Task: estimate the HSE06 result for antisite calcium on the lanthanum sublattice in Ca$_{2}$LaNbO$_{6}$ (Pc) (remark: further charges may be stable).
Answer: transition level above valence band (+1/-1) 0.82 eV and transition level below conduction band (+1/-1) 4.28 eV

Q: What does r2SCAN give for a single copper impurity atom in Sr$_{2}$IrO$_{4}$ (I4$_{1}$/acd) (remark: it replaces Ir; with a chemical potential of -0.06 eV for the replaced atom)?
A: The heat of solution from its element is 0.08 eV.

Q: What does r²SCAN+rVV10 give for a (10$\bar{1}$)-oriented surface of Ca$_{6}$Sb$_{3}$P (P2$_{1}$/c) (top layer Ca, then Ca and Ca)?
A: The filled surface states above valence top is 0.21 eV and the tensile surface stress averaged over directions is 0.1 N/m.

Q: What does r2SCAN give for the (100) surface of RhRuS4 (P21/c) (ending in S over Ru)?
A: The work function is 4.50 eV.